Computed values

[phonons alone in r2SCAN, at 300 K] Sc5O6 in C2/m: electronic mean free path ℓ at room temperature calculated with r²SCAN = 4.0 nm
[r2SCAN+rVV10] Cd8Te7Se in F-43m: formation energy = -0.54 eV atom⁻¹
[DFT-r2SCAN] Zr8C3N4 in C2/m: Ep,mid/Ep,max of the three principal plasma energies = 0.93, solar absorptance of a flat surface = 45 %, luminous transmittance in daylight (200 nm film) = 0.00 %, negative of the ratio of the real to the imaginary part of the permittivity at 555 nm = 0.35, R at 555 nm = 53 %, reflectance contrast between polarisations at 555 nm = 2 points
[DFT-r2SCAN] GaSi4As in Imm2: magnetic moment per atom = 0.00 μB/atom
[DFT-r2SCAN] V2C in P-3m1: crystallographic density Dx = 5.86 g/cm3, formation energy with respect to competing phases = 12 meV/atom, atomization energy per atom = 6.21 eV atom⁻¹, electronic density of states at the Fermi level N(EF) = 0.35 per eV per atom; vs observed: density 5.75 g/cm³ (Mo2C type, x-ray)
[DFT-r2SCAN] Cu2GaAlO4 in R-3m: magnetic moment per atom = 0.00 μB/atom
[DFT-r2SCAN] HfTiPt6 in P63/mmc: magnetic moment per atom = 0.00 μB/atom
[r2SCAN+U] NiPd(BO3)2 in R-3: formation energy = -1.77 eV atom⁻¹
[DFT-r2SCAN] LaMgAlS4 in Imma: magnetic moment per atom = 0.00 μB/atom
[DFT-r2SCAN] DyGaSn in Cmcm: formation energy = -0.57 eV atom⁻¹
[r2SCAN+rVV10] ZnSb2O4 in P42/mbc: shear modulus μ = 17 GPa, Young's modulus E = 45 GPa
[DFT-r2SCAN] Cr4C3N (100) surface in Pmm2, spin polarisation off: surface energy σ = 3.69 J m-2
[DFT-PBEsol] Nb6AlSb (221) surface in Pm-3: surface energy σ = 2.18 J m-2
[r2SCAN+rVV10] CsAgTe in P63/mmc: formation energy = -0.77 eV atom⁻¹
[HSE06+D3] LiAl(TeO3)2 in R3: formation energy = -1.73 eV atom⁻¹
[r2SCAN, for the best-conducting or the mean polarisation] IrTe2 in C2/m (remark: above a zero of ε1 at 0.32 eV that is too damped to count): lowest plasmon energy for the electric field along the most conductive direction or averaged over directions = 20.07 eV